Calculated properties

Formula & Symmetry & System & Functional & Remark & Result \\
\hline
a 3-atom Sn cluster on monolayer WSe2 & - & unreacted with the surface & r2SCAN+rVV10 & this method missed its lab check & energy of the heaped or upright form less the flat-lying form 0.19 eV \\
CuAu-ordered GaAlAs$_{2}$ & #115 & carbon replacing aluminum (CAl), chemically ordered alloy & DFT-HSE06 & a charge may not be stable; this method missed its lab check on levels & zero phonon line (hole capture at charge 0) 1.38 eV; relaxation energy (hole capture at charge 0) 0.18 eV; mean phonon energy (hole capture at charge 0) 29 meV; lower bound on the Huang Rhys factor (hole capture at charge 0) 6.1; classical barrier to nonradiative capture (hole capture at charge 0) 1.98 eV; emission peak if radiative (hole capture at charge 0) 1.20 eV \\
AlN(0001) fully covered by NH$_{2}$ and NH$_{3}$ in a 3:1 ratio, one per top Al site & - & reaction N-H* + Hf(NO3)4 → N-Hf(NO3)3* + HNO3, simulation cell cross-section 1.00 nm² & r2SCAN+rVV10 & not checked against measurements; the polar slab has an unscreened field & reaction energy (from the separated reactants to the separated products) -0.32 eV \\
non-crystalline Si$_{4}$O$_{5}$N$_{2}$ & - & reaction Si-N + H2O → Si-OH + H-N of one molecule with one Si-N bond, at one 1.84 Å bond picked for a low transition state and for a low product, with the attacked Si bonded to 3 O and 1 N, and the leaving N to 3 Si at angles of 110° and 142° to the bond & PBE0-D3(BJ) on r2SCAN+rVV10 geometries & not checked against measurements; a learned potential made the glass & energy of the molecule beside the bond before it reacts (relative to the free gas and the empty glass) -0.20 eV \\